{"formula": "SrNi(CN)₄·5H₂O(010) surface", "sg": "#12", "case": "outermost layer 2 H, subsurface 2 H and 2 N", "xc": "r²SCAN+rVV10", "outer atoms move out from slab middle (H) [Å]": -0.53}
{"formula": "K2NiF4-type Ca2GeO4", "sg": "I4/mmm", "case": "Ca vacancy", "xc": "hybrid DFT (HSE06)", "transition level above valence band (+2/+1) [eV]": 0.28, "transition level below conduction band (+2/+1) [eV]": 4.81}
{"formula": "K6Si2O7", "sg": "P21/c", "case": "N on O's site, site 2a at 0 0 0", "xc": "r²SCAN with HSE06 band edges", "unpaired electrons (charge +1)": 2, "unpaired electrons (charge 0)": 1, "unpaired electrons (charge -1)": 0.00}
{"formula": "SrMg₂N₂", "sg": "#164", "case": "interstitial nitrogen (Nᵢ)", "xc": "r²SCAN with HSE06 band edges", "transition level above valence band (0/-1) [eV]": 1.82, "transition level below conduction band (0/-1) [eV]": 1.09}